Computed values

HLE16 gives Ca5S4Se (C2/m) a theoretical band gap of 3.20 eV.
PET-OMat-S+D3(BJ) (machine-learned potential) gives CdGa2SiAs4 (I-42m) a formation energy of -0.17 eV per atom.
DFT (LDA) predicts that Nb3P2 (P4/mbm) has a volume of 14.9 Å³ per atom.
DFT (r2SCAN) predicts that Bi3O (P63/mcm) has a volume of 23.7 Å³ per atom.